With r²SCAN, we obtain for LaNiCuSi2 (space group I-4m2) a volume of 17 A^3/atom.
Calculations on WRhPd (space group Cmcm) with r²SCAN yield a volume of 15 A^3/atom.
With r2SCAN+rVV10, we obtain for K2SnTe2S (space group C2/m) a volume of 38 A^3/atom.
With r²SCAN, we obtain for Mn5Al (space group C2/m) a volume of 14 A^3/atom.